[r2SCAN meta-GGA] BaCa2Zn6 (P6/mmm): λ_dip (reflectance) = 390 nm, R_min at the reflectivity dip = 31 %
[r2SCAN+rVV10] CaLa2N (P-3m1): λ_dip (reflectance) = 400 nm, R_min at the reflectivity dip = 16 %